First-principles data

Calculations on the He–Mg pair (neutral atoms, isolated) (lowest-lying state found, measured from the free-atom dissociation limit) with scalar-relativistic r2SCAN (remark: not checked against measurements) yield an interaction energy (2 Å apart) of 0.719 eV, an interaction energy (2.2 Å apart) of 0.498 eV, an interaction energy (2.4 Å apart) of 0.341 eV, an interaction energy (2.6 Å apart) of 0.230 eV, an interaction energy (2.8 Å apart) of 0.152 eV and an interaction energy (3 Å apart) of 0.100 eV.
With r²SCAN, we obtain for the Σ67 (337)[1-10] symmetric tilt grain boundary in fluorite NiSi2 (remark: not checked against measurements; a lower structure may exist; may depend on the cell's size) a work of separation of 2.04 J/m².
Calculations on the dissociation of adsorbed CH3CCH into adsorbed CH3CC and H on Mo(110) with harmonic transition-state theory on optB88-vdW//rev-vdW-DF2 (remark: the same calculation in rev-vdW-DF2 missed its lab check on barriers) yield a log10 of the forward rate constant in s⁻¹ (200 °C) of 2.7, a log10 of the forward rate constant in s⁻¹ (300 °C) of 4.6, a log10 of the forward rate constant in s⁻¹ (400 °C) of 5.9, a log10 of the backward rate constant in s⁻¹ (300 °C, per site at unit coverages) of 3.4 and a log10 of the reaction probability per collision from the gas (300 °C) of 0.0.
With r²SCAN, we obtain for δ-tantalum mononitride (remark: not checked against measurements; the lattice has imaginary phonons at 295 K in one or more functionals) a Fermi surface area summed over both spins of 66.0 Å⁻², a mean Fermi velocity of 11.4 ×10⁵ m/s and a density of states at the Fermi level of 0.386 states/(eV atom).
Calculations on Ge on the C site in boron carbide (B4C) (space group Cm) (at the 2a Wyckoff position with 6 B nearest neighbours, average distance 1.74 Å) with HSE06 yield an only stable charge of 0.00 e.
With RPBE//rev-vdW-DF2, we obtain for ditungsten boride (W2B) (space group I4/mcm) (remark: not checked against measurements) a harmonic enthalpy of formation at 298 K of -0.272 eV/atom.
Calculations on Pb on the Si site in 3C-silicon carbide (space group F-43m) (neutral defects at 1e20 cm⁻³) with HSE06 (partly with r2SCAN force constants) + T-matrix and Boltzmann transport (remark: the same calculation in r2SCAN missed its lab check; from a small supercell, whose images affect the defect strongly) yield a lattice thermal conductivity at 300 K (free paths limited by boundaries to 20 nm) of 32.1 W/(m K), a lattice thermal conductivity at 300 K (free paths limited by boundaries to 100 nm) of 73.0 W/(m K) and a lattice thermal conductivity at 300 K (free paths limited by boundaries to 1000 nm) of 113 W/(m K).
Calculations on vacant O site in amorphous In–Ga–Zn oxide (In:Ga:Zn = 5:1:6) (sample #4 (162 atoms), Fermi level at the CBM, relative to ½O2) with DD-PBE0 (remark: a learned potential made the glass; not checked against measurements) yield a lowest formation energy plus long-range migration barrier (charge +2) of 4.09 eV.
Calculations on the reaction C2* → 2 C* on Co/Si-terminated CoSi2(110) with r2SCAN+rVV10//rev-vdW-DF2 (remark: not checked against measurements) yield a reaction energy (each species adsorbed separately) of 0.49 eV.
Calculations on an O atom (bonded to 2 In and 2 Zn at 1.97 to 2.14 Å) in amorphous 4:1:1 indium-gallium-zinc oxide (undefected host, quenched structure no. 3) with r2SCAN with semicore states (remark: such values missed their lab check; a learned potential made the glass) yield a quadrupole coupling C_Q of ¹⁷O of -1.31 MHz.
Calculations on the gas-phase dissociative electron attachment e⁻ + GaH2(NEt2) → GaH(NEt2) + H⁻ with ωB97M-V//ωB97X-D3(BJ) (remark: not checked against measurements) yield a thermochemical threshold energy at 0 K of 2.71 eV.
With ωB97M-V/SMD//B3LYP-D4, we obtain for aqueous In-As scission with HCl as the etching species (In(OH)2(H2O)-AsH2 cluster for InAs) (reactants plus 3 explicit H2O, preformed etchant complex conc. 1 M, incoming group attaches to the metal first) (remark: this method missed its lab check; the change with temperature is unreliable; the metal has fewer neighbors than in many solids, so may react far more easily than its film; the metal may hold too few waters; ωB97M-V's barriers on metals are below measured ones) a Gibbs energy barrier at 80 °C (largest rise from the reactants or any minimum reached first) of 103.6 kJ/mol and a log10 of the Eyring rate per bond in s⁻¹ (80 °C, 1 mol/L of preassociated etchant) of -2.5.
With ωB97M-V without VV10//ωB97X-D3(BJ), we obtain for gaseous c-C4F7 (name: heptafluorocyclobutyl radical) (remark: not checked against measurements) a mean static electronic polarizability of 7.73 Å³.
Calculations on Zn on B's site in zinc-blende BP (space group F-43m) with DD-RSH-CAM (remark: a charge may not be stable; this method missed its lab check) yield a highest stable charge of 1 e and a lowest stable charge of -1 e.
Calculations on the gas-phase reaction GaI3 + HF → GaFI2 + HI with transition-state theory on r2SCAN-D4//PBE0-D3(BJ) (remark: not checked against measurements; the saddle lies below the separated products; the barrier from the reactants' complex may be much higher) yield a log10 of the rate per molecule in s⁻¹ under 100 Pa of the co-reactant (200 °C) of 1.0, a log10 of the rate per molecule in s⁻¹ under 100 Pa of the co-reactant (300 °C) of 1.4 and a log10 of the rate per molecule in s⁻¹ under 100 Pa of the co-reactant (400 °C) of 1.7.
With r2SCAN+rVV10, we obtain for the short-circuited Pt/BaTiO3/Pt heterostructure (tetragonal P4mm film, all layers (001)-oriented) (21 cation planes thick, ending in TiO2, fcc Pt strained to fit the film, abrupt single-domain model, planes counted from the interface that the polarization points away from) (remark: not checked against measurements) a density of states at the Fermi level in cation plane 19 of 0.27 per eV per cation, a density of states at the Fermi level in cation plane 20 of 0.014 per eV per cation and a density of states at the Fermi level in cation plane 21 of 0.18 per eV per cation.
Calculations on an O atom (bonded to 3 In and 1 Zn; 2.98 Å from the defect) at an O vacancy (charge 0; the missing O was bonded to 4 In; nearest metals In at 2.2 Å, In at 2.2 Å, In at 2.4 Å, In at 2.4 Å and In at 3.1 Å) in amorphous In-Ga-Zn oxide (In:Ga:Zn = 4:2:3) with r²SCAN (remark: such values missed their lab check; a learned potential made the glass) yield a quadrupole coupling C_Q of ¹⁷O of 3.32 MHz and a field-gradient asymmetry η of 0.75.
With r²SCAN, we obtain for an extra K atom in amorphous SiOCN with 11% H (charge +1, mean over cells) (remark: not checked against measurements; the glass is a bond-switching model) a barrier to migrate 10 Å from its lowest site of 1.12 eV.
Calculations on an isolated pair of neutral In and Pb atoms (lowest electronic state found, classical scattering by the repulsive part of the potential, In striking Pb at rest, by laboratory energy) with scalar-relativistic r2SCAN (remark: not checked against measurements) yield a nuclear stopping cross section (at 155 eV) of 419 eV Å², a nuclear stopping cross section (at 466 eV) of 836 eV Å², a nuclear stopping cross section (at 1554 eV) of 1610 eV Å² and a nuclear stopping cross section (at 4662 eV) of 2720 eV Å².
Calculations on the Mg–K pair (neutral atoms, isolated) (lowest-lying state found, unrestricted orbitals) with scalar-relativistic MP2 (remark: unlike r2SCAN's) yield a net number of unpaired spins (0.6 Å apart) of 1.
Calculations on Ti(NMe2)4 adsorbed on a free sheet of graphene (0.77 intact molecules per nm²) with r2SCAN+rVV10 (remark: not checked against measurements) yield an adsorption energy (negative if bound) of -0.66 eV.
With r2SCAN-D4//PBE0-D3(BJ), we obtain for the gas-phase reaction TeH(tBu) → TeH + tBu (remark: spin-orbit coupling is treated only roughly) a bond dissociation enthalpy at 298 K of 172.6 kJ/mol.
With ωB97M-V//ωB97X-D3(BJ), we obtain for the electron-induced loss of a singly charged chlorine cation from gas-phase ZrCl4(NH3) leaving neutral ZrCl3(NH3) and 2 free electrons (remark: not checked against measurements) a thermochemical threshold energy at 0 K of 17.72 eV.
With scalar-relativistic r2SCAN, we obtain for the Ni–I pair (neutral atoms, isolated) (lowest-energy state found, classical scattering from the repulsive branch, as a function of c.m. collision energy) (remark: not checked against measurements) a momentum-transfer cross section (at 100 eV) of 4.30 Å², a momentum-transfer cross section (at 300 eV) of 2.78 Å², a momentum-transfer cross section (at 1000 eV) of 1.55 Å² and a momentum-transfer cross section (at 3000 eV) of 0.817 Å².